## gas-phase dissociative ionization e⁻ + 1-C4H8 → CH3CHCHCH2⁺ + H + 2 e⁻, parent molecule: 1-butene
PBE0-D3(BJ)//ωB97X-D3(BJ) results
0 K thermochemical threshold energy: 10.79 eV

## gas-phase ion-pair formation e⁻ + PMe2Ph → PMe2⁺ + Ph⁻ + e⁻
r2SCAN-D4//ωB97X-D3(BJ) results
remark: not checked against measurements
0 K thermochemical threshold energy: 10.46 eV

## the gas-phase ion-pair formation e⁻ + HSCH2CH2SH → HSCHCH2SH⁺ (rearranged) + H⁻ + e⁻, parent molecule: 1,2-ethanedithiol
r2SCAN-D4//ωB97X-D3(BJ) results
remark: not checked against measurements
0 K thermochemical threshold energy: 9.97 eV

## gas-phase dissociative electron attachment e⁻ + Ru(allyl)(CO) → Ru(CO) + allyl⁻
PBE0-D3(BJ)//ωB97X-D3(BJ) results
remark: not checked against measurements
0 K thermochemical threshold energy: 2.41 eV